Computed values

titanium [P63/mmc, #194], substrate-free layer, 0.7 nm thick, parallel to the (0001) plane, thickness of 3 atomic planes by r²SCAN (remark: not checked against measurements; magnetic here, unlike the bulk, perhaps spuriously) => energy per atom relative to the bulk crystal at 0 K 0.631 eV/atom, effective surface energy γ_eff at 0 K (excess energy per nominal area) 2.03 J/m^2
Pt2Al3 [P-3m1, #164], free-standing wire, 0.81 nm across and running along [0001],, 17-atom Al10Pt7 repeat unit by PBEsol on rescaled r²SCAN geometries (remark: not checked against measurements) => per-atom excess energy E_exc vs. bulk (0 K, extra atoms vs. Pt metal) 0.843 eV/atom, 0 K surface excess energy per nominal area with a metallic Pt reservoir for off-stoichiometric atoms 1.73 J/m^2
titanium aluminide [P4/mmm, #123], substrate-free layer, 1.83 nm thick, parallel to the (110) plane, slab of 13 atomic layers with two Al-terminated surfaces, Miller indices based on the 4-atom cell by r²SCAN (remark: not checked against measurements; magnetic here, unlike the bulk, perhaps spuriously) => per-atom excess energy E_exc vs. bulk (0 K, extra atoms vs. Al metal) 0.145 eV/atom, 0 K surface excess energy per nominal area with a metallic Al reservoir for off-stoichiometric atoms 1.32 J/m^2
platinum dialuminide [Fm-3m, #225], free-standing wire, 1.05 nm across and running along [110],, 21-atom Al14Pt7 repeat unit by r²SCAN (remark: not checked against measurements; partly reconstructed from the ideal cut) => energy per atom relative to the bulk crystal at 0 K 0.608 eV/atom, effective surface energy γ_eff at 0 K (excess energy per nominal area) 1.49 J/m^2
RuSi [Pm-3m], free-standing 0.96 nm diameter [110] nanowire, 24 atoms per repeat, as Ru12Si12 by PBEsol on rescaled r²SCAN geometries (remark: not checked against measurements) => energy per atom relative to the bulk crystal at 0 K 0.808 eV/atom, effective surface energy γ_eff at 0 K (excess energy per nominal area) 2.51 J/m^2
titanium trialuminide [I4/mmm, #139], substrate-free layer, 1.37 nm thick, parallel to the (112) plane, TiAl3-type structure, 6-atomic-layer film by PBEsol on rescaled r²SCAN geometries (remark: not checked against measurements) => energy per atom relative to the bulk crystal at 0 K 0.240 eV/atom, effective surface energy γ_eff at 0 K (excess energy per nominal area) 1.69 J/m^2
rhenium [P63/mmc, #194], substrate-free layer, 1.19 nm thick, parallel to the (10-10) plane, 10 atomic planes, both surfaces ending in Re 0.80 Å above the adjacent plane as cut by r²SCAN (remark: not checked against measurements) => energy per atom relative to the bulk crystal at 0 K 0.470 eV/atom, effective surface energy γ_eff at 0 K (excess energy per nominal area) 3.06 J/m^2
ditungsten nitride [I41/amd, #141], free-standing wire, 0.46 nm across and running along [100],, 6-atom W4N2 repeat unit by RPBE on rescaled r²SCAN geometries (remark: not checked against measurements; run without spin, though it may be magnetic) => energy per atom relative to the bulk crystal at 0 K 1.470 eV/atom, effective surface energy γ_eff at 0 K (excess energy per nominal area) 2.22 J/m^2
Al2Sc [Fd-3m, #227], free-standing wire, 0.46 nm across and running along [110],, 5-atom Al3Sc2 repeat unit by PBEsol on rescaled r²SCAN geometries (remark: not checked against measurements) => per-atom excess energy E_exc vs. bulk (0 K, extra atoms vs. Sc metal) 1.688 eV/atom, 0 K surface excess energy per nominal area with a metallic Sc reservoir for off-stoichiometric atoms 1.75 J/m^2
cobalt [P63/mmc, #194], substrate-free layer, 3.96 nm thick, parallel to the (0001) plane, thickness of 20 atomic planes by r²SCAN on rescaled PBEsol geometries (remark: not checked against measurements) => energy per atom relative to the bulk crystal at 0 K 0.072 eV/atom, effective surface energy γ_eff at 0 K (excess energy per nominal area) 2.18 J/m^2
tantalum [Im-3m, #229], free-standing wire, 1.54 nm across and running along [110],, periodic cell containing 48 atoms by RPBE on rescaled r²SCAN geometries (remark: not checked against measurements) => energy per atom relative to the bulk crystal at 0 K 0.747 eV/atom, effective surface energy γ_eff at 0 K (excess energy per nominal area) 2.50 J/m^2
tantalum carbide [Fm-3m, #225], free-standing wire, 0.44 nm across and running along [100],, 6-atom Ta3C3 repeat unit by RPBE on rescaled r²SCAN geometries (remark: not checked against measurements) => energy per atom relative to the bulk crystal at 0 K 1.798 eV/atom, effective surface energy γ_eff at 0 K (excess energy per nominal area) 2.78 J/m^2